Simulation summary

DFT (PBE) run on ZrO2 (Pca21), (100) surface, 10.5 Å film finished: ionization potential = 7.14 eV
PBE+D3(BJ) run on hexagonal GaTe (P63/mmc) finished: lattice constant a = 4.072 Å, lattice constant c = 16.69 Å, density = 5.470 g/cm³, mean distance to the nearest neighbour = 2.563 Å, mean spacing of the layers = 8.343 Å [measured: a = 4.06, c = 16.96 Å (GaS type); GaTe (monoclinic, C2/m): density = 5.44 g/cm³]
DFT-LDA run on hexagonal TaNbN2 (P-6m2), v_N⁰, supercell size: 36 atoms finished: mean outward shift of the defect site's first shell of neighbours = 0.009 Å, largest shift of a host atom = 0.013 Å
DFT-LDA run on (0001) trigonal MnCo2 surface (P-3m1), thickness t = 17.9 Å (remark: doubtful) finished: density of states at the Fermi level = 1.632 states/eV per atom
DFT (PBEsol) run on (111) Au surface, thickness t = 4.7 Å finished: mean distance to the nearest neighbour = 2.902 Å, distance between the film's outermost nuclei = 2.462 Å, shortest distance between two atoms = 2.902 Å
DFT (PBE) run on (010) orthorhombic HfZrO4 surface (Cmmm), thickness t = 10.4 Å finished: mean distance to the nearest neighbour = 2.036 Å, distance between the film's outermost nuclei = 9.498 Å, shortest distance between two atoms = 1.978 Å
MACE-MPA-0 (machine-learned potential) run on SrSc2ZrO6 (Pmc21), neutral Sc interstitial, 40-atom cell, from the pure elements finished: formation energy = 3.73 eV
DFT (PBE) run on HfZr2N3 (I4/mmm) finished: lattice constant a = 3.236 Å, lattice constant c = 13.73 Å, density = 9.305 g/cm³, mean distance to the nearest neighbour = 2.257 Å, shortest distance between two atoms = 2.223 Å